Computed values

Compound, Symmetry, Theory, Relative energy vs. the Ima2 polymorph [meV/atom]
α-quartz SiO2, P3221, PBE, 2.49